DFT results

hexagonal BN, vacancy–Si defect pair (VB–SiB), q = -1, S = 1/2, approximately C1 symmetry, experimental lattice
functional: HSE
total net spin on boron atoms: 0.01 electrons
total net spin on nitrogen atoms: 0.98 electrons
total net spin on silicon atoms: 0.00 electrons